{"formula": "amorphous Hf46Al26La15Zr13 oxynitride with 34% N", "xc": "r²SCAN with HSE06's shift", "remark": "a learned potential made the glass", "theoretical E_Tauc [eV]": 3.75, "refractive index at 633 nm": 2.235}
{"formula": "amorphous As50P9Sb9S32", "xc": "r²SCAN with HSE06's shift", "remark": "a learned potential made the glass; this method failed a lab check: Tauc gap, between like materials", "theoretical E_Tauc [eV]": 1.04}
{"formula": "a-Ag₆Ge₂₂Te₂₉Se₄₃ (at.%)", "xc": "r²SCAN with HSE06's shift", "remark": "a learned potential made the glass; this method failed a lab check: Tauc gap, between like materials", "theoretical E_Tauc [eV]": 1.01}
{"formula": "a-(Al₂O₃)₀.₅₂₇(Y₂O₃)₀.₂₅₉(HfO₂)₀.₂₁₄", "xc": "r²SCAN with HSE06's shift", "remark": "a learned potential made the glass", "theoretical E_Tauc [eV]": 5.89, "refractive index at 633 nm": 1.821}
{"formula": "a-Si₀.₉₁Zr₀.₀₉O₁.₇₉₇N₀.₁₃₅", "xc": "r²SCAN with HSE06's shift", "remark": "a learned potential made the glass", "theoretical E_Tauc [eV]": 5.89, "refractive index at 633 nm": 1.550}
{"formula": "a-(Al₂O₃)₀.₂₈₆(HfO₂)₀.₄₉₆(Y₂O₃)₀.₂₁₈", "xc": "r²SCAN with HSE06's shift", "remark": "a learned potential made the glass", "theoretical E_Tauc [eV]": 5.80, "refractive index at 633 nm": 1.911}
{"formula": "a-(Ta₂O₅)₀.₃₅₁(ZnO)₀.₂₅₇(TiO₂)₀.₂₃(GeO₂)₀.₁₆₂", "xc": "r²SCAN with HSE06's shift", "remark": "a learned potential made the glass", "theoretical E_Tauc [eV]": 4.50, "refractive index at 633 nm": 2.086}
{"formula": "amorphous Ti91Si9 oxide", "xc": "r²SCAN with HSE06's shift", "remark": "a learned potential made the glass", "theoretical E_Tauc [eV]": 4.03, "refractive index at 633 nm": 2.364}
{"formula": "amorphous Si70Al30 oxynitride with 67% N", "xc": "r²SCAN with HSE06's shift", "remark": "a learned potential made the glass", "theoretical E_Tauc [eV]": 4.89, "refractive index at 633 nm": 1.893}
{"formula": "amorphous Ta58Si19Ti16Hf7 oxide", "xc": "r²SCAN with HSE06's shift", "remark": "a learned potential made the glass", "theoretical E_Tauc [eV]": 4.52, "refractive index at 633 nm": 2.002}
{"formula": "a-Ga₁₈Ge₂₅As₂₇Se₃₀ (at.%)", "xc": "r²SCAN with HSE06's shift", "remark": "a learned potential made the glass; this method failed a lab check: Tauc gap, between like materials", "theoretical E_Tauc [eV]": 0.654}
{"formula": "a-(Ta₂O₅)₀.₆₈₁(HfO₂)₀.₃₁₉", "xc": "r²SCAN with HSE06's shift", "remark": "a learned potential made the glass", "theoretical E_Tauc [eV]": 4.77, "refractive index at 633 nm": 2.088}
{"formula": "a-(HfO₂)₀.₈₈(SiO₂)₀.₁₂", "xc": "r²SCAN with HSE06's shift", "remark": "a learned potential made the glass", "theoretical E_Tauc [eV]": 5.59, "refractive index at 633 nm": 2.027}
{"formula": "amorphous Ge12Sn11Te39Se38", "xc": "r²SCAN with HSE06's shift", "remark": "a learned potential made the glass; this method failed a lab check: Tauc gap, between like materials", "theoretical E_Tauc [eV]": 0.773}
{"formula": "a-(HfO₂)₀.₈₃(Nb₂O₅)₀.₁₇", "xc": "r²SCAN with HSE06's shift", "remark": "a learned potential made the glass", "theoretical E_Tauc [eV]": 4.25, "refractive index at 633 nm": 2.181}
{"formula": "a-Ag₅As₃₇S₅₈ (at.%)", "xc": "r²SCAN with HSE06's shift", "remark": "a learned potential made the glass; this method failed a lab check: Tauc gap, between like materials", "theoretical E_Tauc [eV]": 1.81}
{"formula": "amorphous Zr81Ti11La8 oxide", "xc": "r²SCAN with HSE06's shift", "remark": "a learned potential made the glass", "theoretical E_Tauc [eV]": 4.66, "refractive index at 633 nm": 2.206}
{"formula": "amorphous Si55Y36Mg9 oxide", "xc": "r²SCAN with HSE06's shift", "remark": "a learned potential made the glass", "theoretical E_Tauc [eV]": 6.28, "refractive index at 633 nm": 1.703}
{"formula": "a-(Al₂O₃)₀.₅₀₄(ZrO₂)₀.₃₅₇(HfO₂)₀.₀₉₃(La₂O₃)₀.₀₄₇", "xc": "r²SCAN with HSE06's shift", "remark": "a learned potential made the glass", "theoretical E_Tauc [eV]": 5.57, "refractive index at 633 nm": 1.864}
{"formula": "a-(Al₂O₃)₀.₃₉₁(ZrO₂)₀.₄₉₆(La₂O₃)₀.₁₁₃", "xc": "r²SCAN with HSE06's shift", "remark": "a learned potential made the glass", "theoretical E_Tauc [eV]": 5.37, "refractive index at 633 nm": 1.928}
{"formula": "amorphous Si59Mg41 oxynitride with 42% N", "xc": "r²SCAN with HSE06's shift", "remark": "a learned potential made the glass", "theoretical E_Tauc [eV]": 4.78, "refractive index at 633 nm": 1.773}
{"formula": "amorphous Al78Hf12Sr10 oxide", "xc": "r²SCAN with HSE06's shift", "remark": "a learned potential made the glass", "theoretical E_Tauc [eV]": 5.84, "refractive index at 633 nm": 1.723}
{"formula": "a-(SiO₂)₀.₅₇₄(BaO)₀.₃₆₂(Al₂O₃)₀.₀₆₄", "xc": "r²SCAN with HSE06's shift", "remark": "a learned potential made the glass", "theoretical E_Tauc [eV]": 6.04, "refractive index at 633 nm": 1.635}
{"formula": "a-(Ta₂O₅)₀.₅₃₈(HfO₂)₀.₄₆₂", "xc": "r²SCAN with HSE06's shift", "remark": "a learned potential made the glass", "theoretical E_Tauc [eV]": 4.74, "refractive index at 633 nm": 2.078}